Computed values

compound, symmetry, system, method, remark, result
Cd3HgSTe3, "Pm, monoclinic", at p = 3 GPa, Stillinger-Weber (force field), -, lowest optical phonon at the zone centre (negative if imaginary) 45.41 cm⁻¹
Pb3SnO6, "R-3, rhombohedral", [11-20] axis strained uniaxially by +2%, PBEsol, without LO-TO splitting, top optical phonon 626 cm⁻¹
ZnSeSC2O6F6, "R3, rhombohedral", -, LDA, -, mean electron mass 1.12 electron masses
KTaF6, "Fm-3m, cubic", -, LDA, -, energy relative to the R-3 structure 0.00 meV/atom